Computed values

Within PBEsol ΔSCF on r2SCAN+rVV10 geometries, a surface Hf atom (bonded to 6 O, and to N of the adsorbate; 1.5 Å below the adsorbate-free surface's top heavy atom) beside intact adsorbed ZrCp(NMe2)3 on hydroxylated monoclinic HfO2(-111) surface (2.3 terminal OH/nm², 2.3 bridging OH/nm²) (θ = 0.76 nm⁻²) (remark: its lab check passed, but had no case like this; less sure for a transition metal in a compound) is found to have a ΔE_B(Hf 4f7/2) relative to the substrate line of 0.07 eV.